r2SCAN meta-GGA gives hcp cobalt a Wulff shape elongation of 1, a particle flatness (Wulff model) of 1.04, a percentage area of the main crystallographic form in the equilibrium habit of 40 %, an area-averaged γ of the equilibrium crystal shape (ECS) of 2.41 J m-2, a 5 nm particle formation energy of 0.231 eV per atom and a sphericity of the Wulff shape of 0.95. As measured, it has a mean surface energy of 2.1 J/m² (β (HCP)).

r²SCAN+rVV10 gives rocksalt lutetium bismuthide a specific surface energy of the easiest face in its most favourable termination of 0.70 J m-2 and a work function of the most stable termination of the lowest-energy surface of 4.06 eV.